First-principles data

optB86b-vdW predicts that CaAuI in P-3m1 has an average volume per atom of 32.1 Å³/atom.
r²SCAN+rVV10 gives YThSb2 in I41/amd an average volume per atom of 31.0 Å³/atom.
HSE predicts that Al$_{2}$WO$_{6}$ in P4$_{2}$/mnm has an average volume per atom of 9.6 Å³/atom.
r²SCAN+rVV10 predicts that Cs2Cd7SnSe10 in C2/c has an average volume per atom of 31.3 Å³/atom.
r²SCAN+rVV10 gives RaGe$_{2}$Te$_{5}$ in Fd$\bar{3}$m an average volume per atom of 38.6 Å³/atom.
r²SCAN predicts that TlPbZrTaO$_{6}$ in R3m has an average volume per atom of 14.0 Å³/atom.
r²SCAN gives BaPbTi$_{2}$O$_{6}$ in I4mm an average volume per atom of 13.0 Å³/atom.
r²SCAN predicts that La$_{2}$BeO$_{4}$ in Pnma has an average volume per atom of 15.0 Å³/atom.
r²SCAN gives CdBeTe$_{2}$ in P$\bar{4}$m2 an average volume per atom of 28.5 Å³/atom.
r²SCAN gives Y$_{2}$W$_{3}$O$_{12}$ in P2$_{1}$/c an average volume per atom of 13.1 Å³/atom.
r²SCAN predicts that TcAl$_{2}$ in P6$_{2}$22 has an average volume per atom of 14.2 Å³/atom.
r²SCAN0 predicts that CaRe$_{2}$O$_{8}$ in P$\bar{3}$ has an average volume per atom of 16.4 Å³/atom.